DFT results

BaZrTi2O7 [C2] by HSE06+BSE -> binding energy of the lowest direct exciton 1.102 eV, energy of the lowest bright exciton 4.616 eV, refractive index at 589 nm with excitons 2.142